Calculated properties

- rhombohedral Ti3AgS6 [R-3], (11-20) surface plane, 5.8-Å-thick slab: r2SCAN meta-GGA E_surf 0.57 J/m^2
- cubic Nb6WAl [Pm-3]: DFT (PBEsol) density of states within about 0.4 eV of the Fermi energy 0.827 states/eV per atom
- SrRhO6At [P312]: PBE0 calculated highest occupied to lowest unoccupied eigenvalue gap 2.222 eV
- trigonal Ga5AlP3As3 [P3m1], Hg substituting for Ga (site 1 of 5), 1 in every 15 substituted: AM05 (remark: doubtful: it includes the strain energy of another functional's geometry) substitution energy E_sub 1.52 eV